Computed values

compound; space group; functional; volume [Å³ per atom]
ordered Sn0.125Si0.875; Cm, No. 8; PET-MAD-S 1.6 (machine-learned potential); 21.8